First-principles data

Q: What does r2SCAN's bands with HSE06's correction to the gap (with spin-orbit coupling) give for MgCdSi2P4 in I-4 (temperature: 600, carriers: electrons, doping: 19)?
A: The computed band gap with SOC is 2.11 eV.

Q: What does HSE06 (with r2SCAN's spin-orbit coupling added) give for Sr3Ga2O6 in I4/mmm (gap: HSE06, wavelength: 589, thickness: 500)?
A: The computed band gap with SOC is 2.84 eV and the computed direct–fundamental bandgap difference ΔEg with spin-orbit coupling (SOC) is 0.69 eV.

Task: estimate the derived from HSE06+D3 and from r2SCAN's bands fitted to HSE06's (with spin-orbit coupling) result for Mo2Te3Se in P3m1.
Answer: computed band gap with SOC 0.76 eV

Task: estimate the r2SCANh result for RaSr3Ti4O12 in I4mm.
Answer: computed band gap with SOC 3.12 eV, mass density 5.90 g/cc and E_compound − E_competing phases 15 meV atom⁻¹